Simulation summary

| formula | symmetry | case | theory | remark | result | expt. |
|---|---|---|---|---|---|---|
| Sr5Ga6O14 | P21/c | N_O defect, Wyck. 4e, frac. coords 0.34 0.24 0.64, defect's lowest-energy growth limit | r2SCAN with HSE06 band edges | - | defect formation energy at the valence band maximum (q = +2) -0.29 eV | - |
| FeNi6Pt2 | C2/m | - | r2SCAN+SOC | - | orbital magnetic moment of iron with spins along [1 0 0.30] 0.053 Bohr magnetons; orbital magnetic moment of platinum with spins along [1 0 0.30] 0.092 Bohr magnetons; orbital magnetic moment of iron with spins along [0.05 0 1] 0.050 Bohr magnetons; orbital magnetic moment of platinum with spins along [0.05 0 1] 0.070 Bohr magnetons | - |
| Ir2ZnGa2 | P4/mbm | - | r2SCAN meta-GGA | - | visible light transmission (VLT) through a 10 nm film 30 % | - |
| La4IrAl | F-43m | - | r2SCAN meta-GGA | - | EFG Vzz (Ir) 25.9 ×10²¹ V/m²; iridium electric field gradient (EFG) asymmetry parameter 0.00; absolute value of eQV_zz/h at the iridium nucleus 511 MHz; highest-frequency Ir NQR line 256 MHz | - |
| Ce2Co15Ga2 | R-3m | - | r2SCAN+SOC | - | magneto-crystalline anisotropy energy density K_MCA 0.40 MJ/m³; MCA energy 0.036 meV per magnetic atom; anisotropy field 0.96 T; magnetic hardness parameter √(K/(μ₀M_s²)) 0.68; upper limit of the energy product 218 kJ/m³ | - |
| V4AuInC2 | P-6m2 | - | r2SCAN meta-GGA | - | EFG Vzz (Au) -23.2 ×10²¹ V/m²; gold electric field gradient (EFG) asymmetry parameter 0.00; absolute value of eQV_zz/h at the gold nucleus 307 MHz; highest-frequency Au NQR line 154 MHz | - |
| rhombohedral lanthanum aluminium oxide | R-3c | V_Al–H_i pair | HSE06 hybrid DFT | a level of v_Al–H_i may be missing | M_tot (q = -2) 0 Bohr magnetons | - |
| CoNi5Pt2 | C2/m | - | r2SCAN+SOC | - | orbital magnetic moment of cobalt with spins along [1 0 0.23] 0.083 Bohr magnetons; orbital magnetic moment of cobalt with spins along [−0.41 0 1] 0.067 Bohr magnetons | - |
| LiSr8 | I4/mmm | - | r2SCAN meta-GGA | - | density of states at the Fermi level 0.74 per eV per atom | - |
| CoPt3 | Imm2 | - | r2SCAN meta-GGA | - | 3d-projected local density of states at the Fermi level per eV per cobalt atom 1.02; 5d-projected local density of states at the Fermi level per eV per platinum atom 0.85 | - |
| rutile tin(IV) oxide | P42/mnm | Sn_i defect | r2SCAN with HSE06 band edges | further charges may be stable | transition level ε(3+/+) measured from the VBM 2.75 eV; transition level ε(3+/+) measured down from the CBM 0.10 eV | - |
| Dion–Jacobson layered perovskite CsBiNb2O7 | - | - | r2SCAN meta-GGA | - | root mean square displacement (RMSD) of Cs along the crystallographic a axis at 298 K 0.163 angstrom; b-axis RMS displacement of Cs at 298 K 0.116 angstrom; u_rms,∥c(Cs, 298 K) 0.122 angstrom; root mean square displacement (RMSD) of Bi along the crystallographic a axis at 298 K 0.109 angstrom; b-axis RMS displacement of Bi at 298 K 0.083 angstrom; u_rms,∥c(Bi, 298 K) 0.074 angstrom | - |
| wurtzite zinc monoxide | - | - | GW (G0W0 from r2SCAN) | - | computed minimum vertical gap between the valence and conduction bands 3.14 eV; computed band gap with SOC 3.12 eV; computed SOC-corrected minimum direct gap 3.12 eV | band gap 3.3 eV (adamantine, 300 K), band gap 3.37 eV (wurtzite, bulk) |
| 2D heterostructure bismuth tellurochloride/phosphorene | - | - | HSE06 with a spin-orbit shift | unreliable, as it has next to no gap | computed band gap Eg of phosphorene 1.554 eV; computed band gap Eg of BiTeCl 1.337 eV | - |
| BaSiO3 | R-3m | interstitial Si, in the growth that favours it most | r2SCAN with HSE06 band edges | further charges may be stable | defect formation energy at the valence band maximum (q = +3) -4.01 eV; defect formation energy at the valence band maximum (q = +2) -2.47 eV; defect formation energy at the valence band maximum (q = +1) 1.55 eV | - |
| diyttrium tricarbonate (Y2(CO3)3) | I213 | O_i defect | r2SCAN with HSE06 band edges | - | transition level ε(0/-) measured from the VBM 3.85 eV; transition level ε(0/-) measured down from the CBM 3.88 eV | - |
| RhIrGa2 | P4/mmm | - | r2SCAN meta-GGA | - | EFG Vzz (Ir) -2.08 ×10²¹ V/m²; iridium electric field gradient (EFG) asymmetry parameter 0.00; absolute value of eQV_zz/h at the iridium nucleus 41.1 MHz; highest-frequency Ir NQR line 20.6 MHz | - |
| NH4CoCl3 | P1 | - | r2SCAN+U+rVV10 | - | formation enthalpy -0.81 eV per atom | - |
| Ca2AuGe3 | Fddd | Au-197 Mossbauer data | r2SCAN meta-GGA | - | Mössbauer quadrupole splitting of gold 2.86 mm/s; EFG Vzz (Au) 27.0 ×10²¹ V/m²; gold electric field gradient (EFG) asymmetry parameter 0.01 | - |
| hcp Tb | P63/mmc | - | PBE0 | - | cell parameter a 3.651 angstrom; lattice constant c 5.828 angstrom | a = 3.592, c = 5.673 Å (hcp) |
| Cs3AuCl | P21/m | - | r2SCAN+rVV10 | - | formation enthalpy -1.00 eV per atom | - |
| MgIn2SnAs4 | I-42m | V_Mg defect | HSE06 hybrid DFT | further charges may be stable | transition level ε(2+/2-) measured from the VBM 0.40 eV; transition level ε(2+/2-) measured down from the CBM 0.52 eV | - |
| Sm2Ti2O5S2 | I4/mmm | Ti_Sm defect, defect formation energy minimized over growth conditions | r2SCAN with HSE06 band edges | further charges may be stable | defect formation energy at the valence band maximum (q = +1) -0.28 eV | - |
| film of antimony (0001) on zirconia (110) (polar orthorhombic hafnia type) | - | - | r2SCAN+rVV10 | this method failed a lab check: a work of adhesion's change between two substrates | work of interfacial separation per unit area 0.53 J/m²; work of adhesion Wad (at most 2γ_metal) 0.44 J/m²; contact angle θ 0 degrees | - |